First-principles data

Compound; Symmetry; System; Method; Ionization potential [eV]
PtSSe; P21/m, No. 11; 2D sheet, 3-layer-thick film; PBE+D3(BJ); 4.98